Simulation summary

Task: estimate the RPBE-D3//r2SCAN+rVV10 result for SiMe3(NEt2) adsorbed on β-Si3N4(0001) with 6.0 F and 6.0 NH per nm² (coverage 0.67 × 10¹⁴ cm⁻², molecular state) (remark: not checked against measurements).
Answer: binding energy to the surface (negative if bound) -0.54 eV